{"compound": "Mn3ScO6", "space_group": "P1", "method": "r2SCAN", "calculated density [g/cc]": 4.87, "signed distance to the hull of all other phases (positive above) [meV per atom]": 76, "cohesive energy of the solid [eV per atom]": 5.53}
{"compound": "SrMg30NiO32", "space_group": "P4/mmm", "method": "r²SCAN+U", "calculated density [g/cc]": 3.76, "signed distance to the hull of all other phases (positive above) [meV per atom]": 43}
{"compound": "Be2GeSiN4", "space_group": "I-4", "method": "r2SCAN", "calculated density [g/cc]": 4.13, "signed distance to the hull of all other phases (positive above) [meV per atom]": 7, "cohesive energy of the solid [eV per atom]": 5.47}
{"compound": "WAl6O12", "space_group": "R-3", "method": "r2SCAN", "calculated density [g/cc]": 5.29, "signed distance to the hull of all other phases (positive above) [meV per atom]": 29, "cohesive energy of the solid [eV per atom]": 6.41}